Calculated properties

crystal; symmetry; functional; result; expt.
cubic perovskite cesium manganese trifluoride; -; r2SCAN+U; electron effective mass 0.46 m_e; -
Cs3CmSb2O6; P-3m1, #164; r²SCAN; "electrons per atom (filled shells, Cs 5p) 5.9; band centre from the valence band top (filled shells, Cs 5p) -7.79 eV; electrons per atom (filled shells, Cm 6d) 1.3; band centre from the valence band top (filled shells, Cm 6d) -3.33 eV; electrons per atom (filled shells, Cm 5f) 7.1; band centre from the valence band top (filled shells, Cm 5f) -1.14 eV"; -
MnPd6Pt5; Cmmm; r²SCAN; "sizes of spin moments (with spin-orbit coupling, Mn) 4.11 μB; sizes of spin moments (with spin-orbit coupling, Pd) 0.11 μB"; -
Al3AgBa2; Cm, #8; r²SCAN; "wavelength (dip in reflectance) 440 nm; reflectance (dip in reflectance) 45 %"; -
Ce3CBi; Pm-3m, #221; r²SCAN; "reflectance (450 nm) 38 %; reflectance (550 nm) 34 %; reflectance (633 nm) 33 %; reflectance (650 nm) 33 %"; -
Cr5Ti; Cmmm, #65; r²SCAN; magnetic moment 0.29 μB/atom; -
La2TiRh4As3; P-4m2; r²SCAN; "plasma frequency 1.87 eV; rms Fermi velocity 1.94 ×10⁵ m/s; resistivity times mean free path 31.8 ×10⁻¹⁶ Ω m²; lowest plasma frequency 1.82 eV; highest plasma frequency 1.89 eV; resistivity times mean free path along best axis 30.5 ×10⁻¹⁶ Ω m²"; -
AlPdNiLa; P-3m1, #164; r²SCAN; "colour CIELAB (L*) 77; colour CIELAB (a*) -1; colour CIELAB (b*) 7; colour CIELAB (C*) 7"; -
VGaO2; C2/m, #12; r2SCAN+U; "elastic constant (C44) 74.3 GPa; elastic constant (C55) 67.3 GPa; elastic constant (C66) 64.8 GPa; elastic constant (C15) 5.0 GPa; elastic constant (C25) -12.3 GPa; elastic constant (C35) 3.1 GPa"; -
SnAl2Sc; I4/mmm, #139; r²SCAN; "shear modulus 62.2 GPa; Young's modulus 150 GPa; Poisson ratio 0.20; density 4.68 g/cm³; hydrostatic bulk modulus 83.7 GPa; universal anisotropy index 0.44"; -
Tl3AsS4; Pnma, #62; r2SCAN+rVV10; "energy above hull 0.0 meV/atom; cohesive energy 3.18 eV/atom; density 6.23 g/cm³; formation energy with spin-orbit coupling -0.318 eV/atom"; density 6.2 g/cm³
SbAsS3; Pnma, #62; r2SCAN+rVV10; formation energy -0.21 eV/atom; -
AlY3; Pm-3m, #221; r²SCAN; "colour CIELAB (L*) 80; colour CIELAB (a*) 3; colour CIELAB (b*) 11; colour CIELAB (C*) 12"; -
Zn3Fe2Zr3; P-62m, #189; r²SCAN; "interband ε2 (0.5 eV) 73; interband ε2 (0.75 eV) 52; interband ε2 (1 eV) 45; interband ε2 (1.25 eV) 38; interband ε2 (1.5 eV) 30; interband ε2 (2 eV) 21"; -
NiBrCl; Pmn21; HSE; theoretical band gap 3.60 eV; -
MgCaSr4; C2/c, #15; r²SCAN; magnetisation 0.008 T; -